We ran r²SCAN on Mg3Cd3Hg9P2Te13 (P1, No. 1) (two solute atoms far from each other) and found that its shortest distance between the two P atoms is 7.746 Å.
We ran r²SCAN on Zn4In4PO9 (Cm) (close pair) and found that its shortest distance between the two P atoms is 2.684 Å.